Calculations on ZnAl2ZrN4 (space group Pm) with rev-vdW-DF2 (remark: doubtful) yield a directional harmonic mean hole mass ⟨1/mh*⟩⁻¹ of 2.720 m0.

With PBE0, we obtain for triclinic Sn4Ge4SeSTe6 (space group No. 2) a calculated bandgap of 0.97 eV.